First-principles data

At the r2SCAN+rVV10 level, the band of the antisymmetric deformation of CH3 bonded to N (mixed with the antisymmetric deformation of CH3 bonded to C; scissor of CH2 bonded to C and N; 5 modes per cell) at the reacting site before the step O-H* + (O)2Hf(NEtMe)2* → (O)3Hf(NEtMe)* + HNEtMe (earlier: Hf(NEtMe)4 binds at O-H and loses NEtMe as HNEtMe, then the grafted group loses NEtMe as HNEtMe to another O-H) on amorphous SiO2 surface with 4.1 OH groups per nm² (A_cell = 1.5 nm²) (remark: one small patch, and a learned potential made the glass) shows a share of the assigned vibration in the band of 61 %. At the r2SCAN+rVV10 level, the band of the bend of CH bonded to two C and Ru (mixed with the C-C stretch of CH bonded to two C and Ru; bend of CH bonded to two C and two Ru; the 3rd highest in wavenumber of 6 such; 2 modes per cell) at the reacting site before the step C5H5* → C5H4* + H* (earlier: Cp is adsorbed alone) on uncovered (0001) face of ruthenium (A_cell = 1.0 nm²) shows a share of the assigned vibration in the band of 59 %. At the r2SCAN+rVV10 level, the band of the rock of CH3 bonded to N (mixed with the antisymmetric deformation of CH3 bonded to N; the highest in wavenumber of 3 such; 3 modes per cell) at the reacting site after the step O-H* + Hf(NMe2)4 → O-Hf(NMe2)3* + HNMe2 on β-Si3N4(0001) (OH: 6.0 nm⁻², NH: 6.0 nm⁻²) (A_cell = 1.5 nm²) (remark: the product may have lower forms) shows a share of the assigned vibration in the band of 60 %. At the r2SCAN+rVV10 level, the band of the Hf-O stretch of O bonded to two Hf (mixed with the antisymmetric Hf-O stretch of O bonded to three Hf; skeletal bend at Hf bonded to Cl and four O; one mode per cell) at the reacting site after the step O-H* + (O)2HfCl2* → (O)3HfCl* + HCl (earlier: HfCl4 binds at O-H and loses Cl as HCl, then the grafted group loses Cl as HCl to another O-H; one surface proton had also moved) on hydroxylated m-HfO2(001) (7.6 μ-OH per nm²) (A_cell = 1.1 nm²) (remark: the product may have lower forms; less sure, as it couples to atoms that were held) shows a share of the assigned vibration in the band of 44 %.